Simulation summary

Formula	Case	Functional	Remark	Net spin on all the C atoms [electrons]	Net spin on all the Si atoms [electrons]	Net spin on all the V atoms [electrons]
4H-SiC	vanadium-for-silicon substitution neighboring interstitial carbon, 4H polytype, charge +1, spin 1, on the quasi-cubic site of Si, about C3v symmetry	r²SCAN on HSE06 geometries	the ground state is unsure	0.95	0.20	0.85